{"formula": "YScAl4", "sg": "F-43m, No. 216", "xc": "PET-OMat-S (machine-learned potential)", "lowest optical phonon at the zone centre (negative if imaginary) [cm⁻¹]": 168.2}
{"formula": "Rb2NaTcO4", "sg": "I-4, No. 82", "xc": "PBEsol", "volume [Å³ per atom]": 18.1}